Simulation summary

PET-OMat-S (machine-learned potential) predicts that Hf2CrN3 (P-3m1) (remark: not the ground state) has a formation energy per atom of -1.36 eV/atom.